DFT results

Compound; Space group; Case; Theory; Density of states within about 0.4 eV of the Fermi level [states/eV per atom]
CGe₄Si₇; #8; point defect V_Si⁰ (site 3 of 7), 36-atom cell; PBEsol; 0.165
MgNiH₂ (magnesium nickel hydride); #123; under +1% of biaxial strain in the (001) plane (on the ordered crystal's own axes); PBEsol; 0.172